First-principles data

| Crystal | Space group | System | Functional | Calculated minimum direct band gap [eV] |
|---|---|---|---|---|
| RbCdTlCl6 | #149 | at the lattice parameters of CsCdTlCl6 | r2SCAN+SOC | 2.849 |
| half-Heusler HfPtGe | - | at 10 GPa | HSE06 hybrid DFT | 2.630 |
| K2Li2SSe | P4mm | - | r2SCAN meta-GGA | 3.500 |
| Sr2CaS3 | #164 | - | HSE06 hybrid DFT | 4.065 |